Computed values

AgZn₂BO₄ (space group I4̄2m, tetragonal) by r²SCAN (remark: signs depend on the cell's orientation) -> second-harmonic coefficient (d14) 6.61 pm/V
Bi(TeO₃)F (space group Pca2₁, orthorhombic) by r²SCAN (remark: signs depend on the cell's orientation) -> second-harmonic coefficient (d33) 5.85 pm/V, second-harmonic coefficient (d31) 2.31 pm/V, second-harmonic coefficient (d32) 0.89 pm/V
wurtz-kesterite Li₂ZnSnSe₄ by r²SCAN (remark: signs depend on the cell's orientation) -> second-harmonic coefficient (d11) -27.4 pm/V, second-harmonic coefficient (d12) 12.1 pm/V, second-harmonic coefficient (d13) 9.36 pm/V, second-harmonic coefficient (d32) 4.85 pm/V, second-harmonic coefficient (d31) -3.47 pm/V, second-harmonic coefficient (d33) -0.64 pm/V
InNbTeO₅(TeO₃) (space group Pca2₁, orthorhombic) by r²SCAN (remark: signs depend on the cell's orientation) -> second-harmonic coefficient (d33) 4.57 pm/V, second-harmonic coefficient (d32) 3.16 pm/V, second-harmonic coefficient (d31) 2.88 pm/V
BaSrCaMgSi₂O₈ (space group P3m1, trigonal) by r²SCAN (remark: signs depend on the cell's orientation) -> second-harmonic coefficient (d22) -0.14 pm/V, second-harmonic coefficient (d31) -0.11 pm/V, second-harmonic coefficient (d33) -0.08 pm/V
Sr2ZnSb2 (space group Cmc21) by r²SCAN (remark: signs depend on the cell's orientation) -> second-harmonic coefficient (d33) -107 pm/V, second-harmonic coefficient (d32) 15.5 pm/V, second-harmonic coefficient (d31) -11.6 pm/V
BaSr₂CaSb₂O (space group I4mm, tetragonal) by r²SCAN (remark: signs depend on the cell's orientation) -> second-harmonic coefficient (d33) -16.8 pm/V, second-harmonic coefficient (d31) 11.7 pm/V
Ag₂ScGaSe₄ (space group I4̄, tetragonal) by r²SCAN (remark: signs depend on the cell's orientation) -> second-harmonic coefficient (d14) 49.3 pm/V, second-harmonic coefficient (d31) -8.74 pm/V